Calculated properties

Compound & Symmetry & System & Method & Remark & Result \\
\hline
elementary step SiH₄(ads) + I(ads) → SiH₃(ads) + HI(ads) on tetragonal MoSi₂(112) (Si termination) precovered with 5.6 I nm⁻² & - & A = 1.24 nm² & optB88-vdW//rev-vdW-DF2 & the same calculation in rev-vdW-DF2 missed its lab check on clean surfaces' barriers; the surface itself rearranges; the layer rearranges into a higher form than its reference, and a lower one may exist; the search may have missed a lower arrangement of the layer & activation energy relative to the separately adsorbed reactants 1.52 eV \\
clean Ge(111)-2×2 with adatoms & - & neutral Se atom on Ge's site, 1.66 nm² cell & rev-vdW-DF2//r2SCAN+rVV10 & r2SCAN+rVV10 missed its lab check; the dopant has lost some of that site's bonds & E_seg(L6→adatom), negative for favourable segregation -1.61 eV; segregation energy from the sixth atomic layer to the second atomic layer, negative if favourable -1.37 eV \\
MoO2Br2 adsorbed on Si-terminated Mo3Si(110) precovered with 17.7 Mo per nm² & - & 1.35 nm² cell & optB88-vdW//rev-vdW-DF2 & the same calculation in rev-vdW-DF2 missed its lab check on clean surfaces; it may split as it lands & E_ads (negative if bound) -7.48 eV \\
alpha-Al2O3 & R-3c & Ni on Al's site, charge -2, spin 1/2, about C1 symmetry, nucleus: Al with 6 O at 1.81 to 2.07 Å, 2.76 Å from the atom with the most spin & PBEsol on HSE06 geometries & - & net spin within the atom's Voronoi cell 0.000 electrons \\